Simulation summary

Calculations on ordered Cd0.5Zn0.5SiO3 (R3, #146) with SevenNet-l3i5 (machine-learned potential) yield a volume of 10.6 Å³/atom.